Computed values

1. monoclinic ordered Sr0.5Ba0.5O2 [C2/m]: AM05 (remark: without LO-TO splitting) highest zone-center phonon frequency 906 cm⁻¹
2. trigonal ZnIrF6 [P-31c]: SevenNet-0 (machine-learned potential) (remark: without LO-TO splitting) highest zone-center phonon frequency 590 cm⁻¹
3. monoclinic ordered Sr0.5Ca0.5As2 [C2/m]: HSE06 hybrid DFT (remark: without LO-TO splitting) highest zone-center phonon frequency 205 cm⁻¹
4. VMoPt14 [Imm2]: PET-OMat-S (machine-learned potential) (remark: without LO-TO splitting) highest zone-center phonon frequency 188 cm⁻¹
5. monoclinic CaMg5GaSn [C2/c]: PET-MAD-S 1.6 (machine-learned potential) (remark: without LO-TO splitting) highest zone-center phonon frequency 293 cm⁻¹
6. tetragonal Fe4CoAl5 [P4/mmm]: MACE-MPA-0 (machine-learned potential) (remark: without LO-TO splitting) highest zone-center phonon frequency 327 cm⁻¹
7. orthorhombic MnFe4Co3 [Pmm2]: MEAM (force field) (remark: without LO-TO splitting) highest zone-center phonon frequency 347 cm⁻¹
8. Hg7O3Cl2 [Pbcm], -1% biaxial strain in the (001) plane: HSE06 hybrid DFT (remark: without LO-TO splitting) highest zone-center phonon frequency 581 cm⁻¹
9. rhombohedral FrCs2Ag3Sb2 [R-3m]: r2SCAN meta-GGA (remark: without LO-TO splitting) highest zone-center phonon frequency 194 cm⁻¹
10. trigonal Mn2GeI6 [P-31m]: rev-vdW-DF2 (remark: without LO-TO splitting) highest zone-center phonon frequency 175 cm⁻¹
11. tetragonal Y3CoZn2 [P4/mmm]: MACE-MPA-0 (machine-learned potential) (remark: without LO-TO splitting) highest zone-center phonon frequency 157 cm⁻¹
12. monoclinic C12H6Se6 [C2/c], external pressure of 4 GPa: rVV10 (remark: without LO-TO splitting) highest zone-center phonon frequency 3171 cm⁻¹
13. Mn4CoAl5 [P4/mmm]: PET-OMat-S (machine-learned potential) (remark: without LO-TO splitting) highest zone-center phonon frequency 365 cm⁻¹
14. HfFe4Co [F-43m]: DFT (PBEsol) (remark: without LO-TO splitting) highest zone-center phonon frequency 403 cm⁻¹
15. BeO [P42/mnm]: Tersoff (force field) (remark: without LO-TO splitting) highest zone-center phonon frequency 1981 cm⁻¹ [expt.: BeO (bromellite, P63mc): highest zone-centre phonon = 1097 cm⁻¹ (Raman)]
16. Na2Bi2O2SSe [P4mm]: SevenNet-l3i5+D3(BJ) (machine-learned potential) (remark: without LO-TO splitting) highest zone-center phonon frequency 460 cm⁻¹
17. tetragonal Sn3SeTe2 [I4/mmm], at the lattice parameters of Pb3SeTe2: PET-OMAD-S (machine-learned potential) (remark: without LO-TO splitting) highest zone-center phonon frequency 90 cm⁻¹
18. tetragonal CaRuAs [P4/nmm]: r2SCAN+D3(BJ) (remark: without LO-TO splitting) highest zone-center phonon frequency 250 cm⁻¹
19. VHg [R-3m]: MACE-MPA-0 (machine-learned potential) (remark: not the ground state; without LO-TO splitting) highest zone-center phonon frequency 156 cm⁻¹
20. tetragonal HfTaW2Ge2 [P4mm]: DFT (PBEsol) (remark: without LO-TO splitting) highest zone-center phonon frequency 255 cm⁻¹
21. ZrAgSn [Pnma]: PET-OMAD-S (machine-learned potential) (remark: without LO-TO splitting) highest zone-center phonon frequency 212 cm⁻¹
22. cubic MoRu2Zn [Fm-3m]: vdW-DF3-opt1 (remark: without LO-TO splitting) highest zone-center phonon frequency 232 cm⁻¹
23. alpha-arsenic: PET-OMAD-S+D3(BJ) (machine-learned potential) (remark: doubtful: it relaxed to a cell whose proportions differ from the given one's by over 8%; without LO-TO splitting) highest zone-center phonon frequency 227 cm⁻¹ [expt.: highest zone-centre phonon = 257 cm⁻¹ (A1g mode, crystalline As, Raman spectroscopy)]
24. H-type lanthanum disilicate [P-1], ε_[010] = +1.5%, uniaxial: DFT (PBEsol) (remark: without LO-TO splitting) highest zone-center phonon frequency 1001 cm⁻¹
25. trigonal Mn2GeBr6 [P-31m]: r2SCAN+rVV10 (remark: without LO-TO splitting) highest zone-center phonon frequency 209 cm⁻¹
26. trigonal Ta2VSiC4 [P3m1]: PET-OMAD-S (machine-learned potential) (remark: without LO-TO splitting) highest zone-center phonon frequency 721 cm⁻¹
27. CoNiAl6 [R3m]: EAM (force field) (remark: without LO-TO splitting) highest zone-center phonon frequency 302 cm⁻¹
28. SnBi3O7 [C2221]: MACE-MPA-0 (machine-learned potential) (remark: without LO-TO splitting) highest zone-center phonon frequency 641 cm⁻¹
29. rhombohedral Sr3Sb2O8 [R-3m]: DFT (PBEsol) (remark: without LO-TO splitting) highest zone-center phonon frequency 807 cm⁻¹
30. InGa3Al2N6 [C222]: DFT (PBEsol) (remark: without LO-TO splitting) highest zone-center phonon frequency 709 cm⁻¹
31. rhombohedral Mg2Zr2Pt3 [R-3m]: PET-OMat-S (machine-learned potential) (remark: without LO-TO splitting) highest zone-center phonon frequency 284 cm⁻¹
32. orthorhombic Ga5Sb2AsTe3 [Pmm2]: DFT (PBEsol) (remark: without LO-TO splitting) highest zone-center phonon frequency 251 cm⁻¹